Computed values

We ran PBEsol+D3(BJ)-ATM on the (110) surface of zinc-blende aluminum arsenide (10.1 Å film) and found that its ionization potential is 5.34 eV. Measurements on AlAs (F-43m) find an ionisation energy of 6 eV.
When a sheet of NbSnPtS6 is calculated with GGA-PBEsol, the formation energy is -0.57 eV/atom.
We ran PW91 on Ag substituting for Cu in Au2CuSn3 [P63/mcm] (25% Ag) and found that its density of states within about 0.4 eV of the Fermi level is 0.380 states/eV per atom.
When the (001) surface of rhodium (Rh) [#225] (9.5 Å film) is calculated with GGA-PBEsol, the mean distance to the nearest neighbour is 2.634 Å, the distance between the film's outermost nuclei is 7.451 Å and the shortest distance between two atoms is 2.622 Å.
When a Br-for-Te substitution in a sheet of hafnium silicon telluride (HfSiTe) (under +0.5% of biaxial strain in its plane, 1 in 8) is calculated with rev-vdW-DF2 (remark: doubtful), the work function is 4.63 eV.
We ran HSE03 on the (100) surface of ZrTiO4 [I-4m2] (3.9 Å film) and found that its ionization potential is 8.08 eV.
We ran PBE+D3(BJ) on Hf substituting for Nb in SbNbS4 [P-6m2] (1 in 4) and found that its density of states within about 0.4 eV of the Fermi level is 0.567 states/eV per atom.
When TaTi₃Si₄ [#69] is calculated with PW91, the density of states within about 0.4 eV of the Fermi level is 0.605 states/eV per atom and the energy of mixing from TiSi and TaSi in the Cmmm structure is 3.273 meV/atom.
When CsRbKCrF₆ [#216] is calculated with GGA-PBEsol, the electron effective mass is 2.56 m_e.
We ran vdW-DF-cx on an ultrathin sheet of PbBrI [#160] (3 layers) (remark: doubtful) and found that its electron affinity is 3.59 eV.
We ran MACE-MPA-0 (machine-learned potential) on Mn₂ZnAl [#123] and found that its lowest optical phonon at the zone centre (negative if imaginary) is 156.2 cm⁻¹.
When the (100) surface of Mg₃Zn₂O₅ [#12] (17.3 Å film) is calculated with rigid-ion Morse (force field), the surface energy is 2.77 J/m2.
We ran GGA-PBEsol on a (001) thin film of tantalum carbide (TaC) (about 9 Å thick, with Nb for the outermost Ta) and found that its work function is 3.58 eV.
We ran MACE-MPA-0 (machine-learned potential) on the (110) surface of B2 NiMn [#221] (10.3 Å film) and found that its surface energy is 1.71 J/m2.
When B₄P₃N [#215] is calculated with GGA-PBE (remark: doubtful), the static dielectric constant is 9.6.
We ran GGA-PBE on an ultrathin sheet of Sn₃S₅Se (remark: doubtful) and found that its electron affinity is 5.32 eV.
When the (101̄0) surface of NiAs-type SnCu (3.6 Å film) is calculated with r²SCAN, the mean distance to the nearest neighbour is 2.541 Å, the distance between the film's outermost nuclei is 1.791 Å and the shortest distance between two atoms is 2.502 Å.
When a Hf-for-Ta substitution in Ta₂NbN₃ [#155] (1 in 8) is calculated with GGA-PBE, the calculated gap between filled and empty levels is 0.000 eV.
When the (112̄0) surface of Cd₂Hg₂ZnTe₅ [#160] (4.6 Å film) is calculated with GGA-PBE, the surface energy is 0.12 J/m2.
When Ta2W2GeSi7 [Cm] is calculated with r2SCAN+D3(BJ)-ATM, the density of states within about 0.4 eV of the Fermi level is 0.219 states/eV per atom.
We ran HSE06@PBE on the (010) surface of AlB₂N₃ [#9] (12.1 Å film) and found that its electron affinity is 2.36 eV.
When Zn₄Se₃S [#215] is calculated with GGA-PBE, the calculated band gap is 1.31 eV.
When Si₂CGe [#160] is calculated with GGA-PBE, the volume is 15.5 Å³/atom.
When an ultrathin sheet of GeSb₂Se₄ [#160] (1 layer) is calculated with LDA (remark: doubtful: the gap is so narrow that the bands may be crossed or inverted), the calculated smallest direct gap is 0.384 eV.
When a neutral Lu interstitial in YLuTa2O8 [P2] (24-atom cell, from the pure elements) is calculated with SevenNet-l3i5+D3(BJ) (machine-learned potential), the formation energy is 2.66 eV.
We ran LDA on Al substituting for Ge (site 1 of 2) in HfZrGe2O8 [I-4m2] (1 in 6) (remark: doubtful: it includes the strain energy of another functional's geometry) and found that its substitution energy is -1.05 eV.
When GeSiO4 [P21] is calculated with PBE0@PBE, the calculated smallest direct gap is 6.885 eV.
When BaPb2Ti3O9 [P3m1] is calculated with MACE-MPA-0 (machine-learned potential), the highest zone-centre vibration of the computed cell is 770.9 cm⁻¹.
We ran GGA-PBE on a neutral Au vacancy (11-fold site) in Li4Au2SiSn [R3m] (32-atom cell, from the pure elements) (remark: doubtful: it includes the strain energy of another functional's geometry) and found that its formation energy is 1.52 eV.
We ran PBE0@PBE on the (010) surface of TaNbO5 [Cm] (5.8 Å film) and found that its ionization potential is 7.83 eV.
We ran HSE on the (100) surface of zirconia (ZrO₂) [#137] (9.0 Å film) and found that its calculated band gap is 4.50 eV. In experiments on bulk ZrO2 (tetragonal, P42/nmc), the band gap is 5.8 eV.
We ran HSE06@PBE on PbGe₂SiO₈ [#5] (remark: doubtful) and found that its calculated widest gap near the Fermi level is 3.259 eV.